lithium aluminum hydride (LiAlH₄) (space group P4̄3m, cubic), (110) surface plane, slab thickness = 8.5 Å
functional: GGA-PBEsol
surface energy γ: 0.2 J/m2